* TiCo2CuAlGa [Amm2]: revTPSS (remark: doubtful: it includes the strain energy of another functional's geometry) energy relative to the Pmm2 ordering with 50% unlike pairs 3.042 meV/atom